crystal	symmetry	system	functional	surface energy [J/m²]
Au3Ag2 (110)	#83	13.5 Å thin film	EAM (force field)	1.1